Pd7Ag2, (10-11) film, about 11 Å thick ({311} on the underlying cubic axes), with Au for the outermost Ag
functional: r2SCAN
work function: 5.09 eV

YZrCo$_2$ (No. 123), (110) surface plane, 6.8 Å thick film
functional: PBEsol
work function: 3.70 eV

HfTiMoNi, (110) film, with a thickness of about 9 Å
functional: PBEsol
work function: 4.41 eV

CdSn$_2$O$_2$Br$_2$, N substitutional on O in a sheet, 25% N-doped
functional: PBEsol
work function: 5.64 eV

ordered PdGe$_{0.5}$Si$_{0.5}$ (No. 4), (100) surface plane, 4.9 Å thick film
functional: HSE06
remark: doubtful
work function: 4.47 eV

IrTe$_5$, (010) film, with a thickness of about 8 Å
functional: r2SCAN
work function: 4.95 eV

Ti$_8$Ta$_6$Al (No. 148), (0001) surface plane, 11.2 Å thick film
functional: SG4
work function: 3.40 eV

TiV4Pt5 (P4/mmm), (110) surface, 3.8 Å film
functional: r2SCAN
work function: 4.59 eV

Zr3Fe2Ir (P4/mmm), (110) surface, 4.5 Å film
functional: HISS
work function: 3.93 eV

SrRhAuGa2 (P4/nmm), (110) surface, 8.7 Å film
functional: HSE06
work function: 3.68 eV

Sc$_3$Te$_2$S$_2$ (No. 12), (010) surface plane, 9.4 Å thick film
functional: r2SCAN
work function: 4.02 eV

Ta$_4$WRu, (110) film, ~9 Å thick, outermost Ru replaced by Fe
functional: HSE12s
work function: 4.70 eV

Ni2Sn3, (0001) film, about 12 Å thick, with Al for the outermost Sn
functional: PBEsol
work function: 4.46 eV

Lu$_2$Ni$_2$In (No. 127), (100) surface plane, 7.2 Å thick film
functional: r²SCAN+SOC
work function: 3.31 eV

Ni$_3$Ga$_2$Al (No. 123), (110) surface plane, 8.1 Å thick film
functional: r²SCAN+rVV10
work function: 4.85 eV

MgIrGe (No. 189), (10$\bar{1}$0) surface plane, 22.8 Å thick film
functional: BLYP
work function: 3.50 eV